Simulation summary

We ran r2SCAN+rVV10 on Cl2 on the bare palladium (111) surface (coverage 0.95 per nm², reacted: split into 2 × Cl (on Pd), 1 Cl-Cl bond opened) and found that its minimum Cl-Pd distance between adsorbate Cl and surface Pd is 2.42 angstrom.